{"compound": "added B atom in a-W36Si14N50", "system": "seeded in the largest open-volume sites and relaxed, site-averaged", "method": "DFT (r2SCAN)", "remark": "a learned potential made the glass", "Bader charge of B at the saddle point of the lowest-barrier hop [e]": 1.03, "volume of the Bader basin of B at the easiest hop's saddle [Å^3]": 5.6, "m_B at the transition state (TS) of the lowest-barrier hop [μB]": 0, "first-neighbor distance of B at the saddle of the hop with the lowest activation energy [Å]": 1.53}
{"compound": "cassiterite (tin dioxide)", "system": "Ga–Sb defect pair (Ga_Sn–Sb_Sn), charge +1, spin 1/2, about Cs symmetry, nucleus: O with 1 Ga at 2.16 Å and 2 Sn at 2.18 to 2.21 Å, with the most spin", "method": "hybrid DFT (HSE06)", "¹⁷O Fermi contact term [MHz]": -53.0, "¹⁷O anisotropic HFCC A_aniso (A∥ = A_iso + 2A_aniso) [MHz]": -132, "¹⁷O quadrupolar coupling constant C_Q [MHz]": -13.3, "EFG asymmetry parameter η": 0.16, "integrated spin magnetization in the atom's Voronoi volume [electrons]": 0.901, "N_s↑ − N_s↓ in the atom's PAW sphere [electrons]": 0.013}
{"compound": "interstitial copper near the Si(001)/SiO2 interface (model 2)", "system": "2.7 Å into the Si from interface 1, bonded to 1 O + 6 Si at charge +1, bonded to 1 O + 1 Si at charge -1", "method": "HISS", "remark": "one site in one model; shallow levels aren't counted; includes a wider rearrangement of the stack; its depth differs with its charge", "stable charge state q for E_F = E_V (Si) [e]": 1, "q(E_F = E_C), Si [e]": -1}
{"compound": "a-SiO2 surface at a coverage of 4.1 OH/nm²", "system": "band of the O-H stretch of hydrogen-bonded OH bonded to Si (the lower in wavenumber of 2 such; one mode per cell) at the reacting site before the step (O)2Hf(NEtMe)2* + H2O → (O)2Hf(NEtMe)(OH)* + HNEtMe (earlier: Hf(NEtMe)4 binds at O-H and loses NEtMe as HNEtMe, then the grafted group loses NEtMe as HNEtMe to another O-H), cell area 1.5 nm²", "method": "DFT (PBEsol)", "remark": "not checked against measurements; one small patch, and a learned potential made the glass", "I_IR per cell (E ⊥ surface) [km/mol]": 0.9}
{"compound": "wurtzite AlN with Ca on 16.7% of the cation sites and Ti on 16.7% of the cation sites", "system": "(0001) film at +3% biaxial strain, one quasi-random Al32Ca8Ti8N48 cell, lowest unconstrained path found for polarization reversal in 48 formula units", "method": "HSE06 on r2SCAN+rVV10 geometries", "remark": "not checked against measurements", "ferroelectric switching barrier [meV per formula unit]": 38.0}
{"compound": "amorphous Ga2O3 (a-Ga2O3)", "system": "O atom (bonded to 3 Ga; 2.67 Å from the defect) (the lower in shift of 2 such) at an O vacancy holding two H (charge 0; as two H on metals; the missing O was bonded to 3 Ga; nearest metals Ga at 1.8 Å, Ga at 1.9 Å, Ga at 2.0 Å, Ga at 2.8 Å and Ga at 3.2 Å)", "method": "DFT (r2SCAN)", "remark": "not checked against measurements; a learned potential made the glass; with the core hole its sign may differ", "initial-state O 1s core-level binding energy shift relative to the O average in the defect-free film [eV]": -0.52, "ΔE_B(O 1s, initial state) with respect to the same site in the defect-free cell [eV]": 0.16}
{"compound": "amorphous In-Ga-Zn oxide (In:Ga:Zn = 1:2:1)", "system": "Ga atom (bonded to 4 O; 3.89 Å from the defect) at an O vacancy with one H 2.4 Å away (charge -1; as H on metal; the missing O was bonded to 3 Ga; the metals nearest to the vacant site are Ga at 1.4 Å, Zn at 2.0 Å, Ga at 2.3 Å, Zn at 3.0 Å and Ga at 3.2 Å)", "method": "DFT (r2SCAN)", "remark": "not checked against measurements; a learned potential made the glass; metals trap two of the electrons, and in HSE06 such forms are almost never as stable as charge +1; without the cell's charged background, about 0.2 eV higher per unit of positive charge; with the core hole its sign may differ", "initial-state Ga 1s core-level binding energy shift relative to the Ga average in the defect-free film [eV]": 0.10, "ΔE_B(Ga 1s, initial state) with respect to the same site in the defect-free cell [eV]": 0.28}
{"compound": "SnF4(001)", "system": "ligand transfer F* + TiCl4 → Cl* + TiFCl3, which hands Cl to a top Sn atom (originally bonded to 6 F; already with 2 Cl in place of as many F), 1.65 nm² surface cell", "method": "rev-vdW-DF2//r2SCAN+rVV10", "remark": "not checked against measurements; a state may be metastable", "E_rxn for the most stable form of the surface found, isolated reactants to isolated products [eV]": -0.07}
{"compound": "amorphous oxide of In and Zn in the atomic ratio 1:1", "system": "O atom (bonded to 3 In and 1 Zn; 3.87 Å from the defect) at an O vacancy (charge 0; the missing O was bonded to 1 In and 2 Zn; nearest metals Zn at 1.4 Å, Zn at 1.7 Å, In at 1.9 Å, Zn at 3.4 Å and Zn at 3.5 Å)", "method": "DFT (r2SCAN)", "remark": "such values missed their lab check; a learned potential made the glass", "C_Q(¹⁷O) [MHz]": -2.68, "EFG asymmetry parameter η": 0.11}
{"compound": "a-In–Ga–Zn–O with cation ratio In:Ga:Zn = 1:4:1", "system": "O atom (bonded to 3 Ga; 1.55 Å from the defect) at interstitial H (charge -1; as a hydroxyl; nearest metals Ga at 2.5 Å, Zn at 2.5 Å, Ga at 2.5 Å, Ga at 2.5 Å and Ga at 2.7 Å)", "method": "DFT (r2SCAN)", "remark": "such values missed their lab check; a learned potential made the glass; metals trap two of the electrons, and in HSE06 such forms are almost never as stable as charge +1; includes a lasting rearrangement of the glass", "C_Q(¹⁷O) [MHz]": 4.50, "EFG asymmetry parameter η": 0.17}
{"compound": "a-InGaZnO4 with OH coverage of 6.9 nm⁻²", "system": "C atom (in C6H16HfN2; bonded to 2 H, N and C; one of 2 alike) of the adsorbed product of the step O-H* + O-Hf(NEtMe)3* → (O)2Hf(NEtMe)2* + HNEtMe (earlier: Hf(NEtMe)4 binds at O-H and loses NEtMe as HNEtMe), coverage 0.86 × 10¹⁴ cm⁻²", "method": "PBEsol ΔSCF on r2SCAN+rVV10 geometries", "remark": "not checked against measurements; one small patch, and a learned potential made the glass; the surface is metastable, as it has a lower form; the product may have lower forms", "C 1s CLS relative to C bonded to 2 H, one N and one C in an isolated Hf(NEtMe)4 molecule [eV]": -0.33}
{"compound": "isolated Zn adatom at the B-type step (triangular microfacet) on Cu(111)", "method": "transition-state theory on r2SCAN+rVV10", "remark": "this method missed its lab check on barriers", "per-path rate constant for interlayer hopping down the step at 25 °C [s⁻¹]": 3.8e+07, "per-path rate constant for interlayer hopping down the step at 100 °C [s⁻¹]": 3.4e+08, "per-path rate constant for interlayer hopping down the step at 250 °C [s⁻¹]": 4.2e+09, "per-path rate constant for interlayer hopping down the step at 400 °C [s⁻¹]": 1.7e+10}
{"compound": "a-In–Ga–Zn–O with cation ratio In:Ga:Zn = 2:3:1", "system": "O atom (of a hydroxyl; neighbours Ga at 1.88 Å (which has 4 O), In at 2.22 Å (5 O); H at 0.978 Å; 0.98 Å from the defect) at interstitial H (charge +1; as a hydroxyl; nearest metals Ga at 2.3 Å, Zn at 2.5 Å, In at 2.6 Å, Ga at 3.0 Å and In at 3.2 Å), broadened by 1 eV, energy scale aligned to the experimental peak of ZnO", "method": "r2SCAN with half a core hole", "remark": "such values missed their lab check; a learned potential made the glass", "X-ray absorption onset E_onset at the O K edge (0.25 Mb criterion) [eV]": 533.84, "O K-edge XAS centroid (528–548 eV) [eV]": 539.93, "O K-edge XAS peak position (1st of 2 peaks) [eV]": 538.3, "O K-edge NEXAFS peak energy (2nd peak out of 2) [eV]": 545.5}
{"compound": "4H-silicon carbide", "system": "substitutional Cl on the C site adjacent to substitutional vanadium on the Si site, 4H polytype, charge +2, spin 1, on the quasi-cubic site of C and the quasi-cubic site of Si, about C3v symmetry, nucleus: C with 3 Si at 1.84 to 1.85 Å and 1 V at 1.98 Å, 1.98 Å from the atom with the most spin, mean of 3 alike", "method": "PBEsol on HSE06 geometries", "¹³C Fermi contact term a [MHz]": -8.59, "axial component b of the carbon-13 hyperfine tensor (A∥ = a + 2b) [MHz]": 1.85, "integrated spin magnetization in the atom's Voronoi volume [electrons]": 0.021}
{"compound": "wurtzite gallium nitride", "system": "As–Zn defect pair (As_N–Zn_Ga), charge -1, atom: Zn with 3 N at 2.00 Å and 1 As at 2.26 Å, part of the defect", "method": "PBEsol ΔSCF on r2SCAN geometries", "remark": "such values missed their lab check, which had only other elements", "Zn 2p core-level binding energy shift relative to substitutional Zn on the Ga site in charge state -1 [eV]": 0.19}
{"compound": "cadmium-doped wurtzite ZnO (25% of cation sites)", "system": "(0001)-oriented film at +1% epitaxial strain, biaxial, one Zn36Cd12O48 special quasirandom structure, uniform switching through the hexagonal layered (h-BN-type) phase", "method": "DFT-LDA", "remark": "not checked against measurements", "ferroelectric switching barrier [meV per formula unit]": 196.9, "energy of the polarization-reversed state with respect to the starting state, for a fixed dopant arrangement [meV per formula unit]": 0.7, "spontaneous polarisation along c, taken as half the switched charge [μC/cm2]": 77.3}